[r²SCAN+rVV10] SrCu [P63/mmc, #194]: formation energy = -0.05 eV per atom
[r²SCAN] InxV1−xN (x = 0.625) [P63mc, #186], randomly mixed alloy (remark: The cell didn't keep the structure that is given, since its atoms moved up to 0.9 Å from their sites, so its values are those of a distorted form): formation energy = -0.33 eV per atom
[r²SCAN+rVV10] MgxAg1−xTe (x = 0.75) [P63mc, #186], randomly mixed alloy: formation energy = -0.69 eV per atom
[r²SCAN+rVV10] InGeS3 [P-31m, #162]: formation energy = -0.57 eV per atom
[r²SCAN] Sr2YSbO6 [Fm-3m, #225]: formation energy = -2.90 eV per atom
[r²SCAN] Sr3W2O9 [C2/c, #15]: formation energy = -2.92 eV per atom
[r²SCAN] Sr3Al2P4 [C2/c, #15]: formation energy = -1.19 eV per atom
[r²SCAN] cubic SrVO3 [Pm-3m]: formation energy = -3.04 eV per atom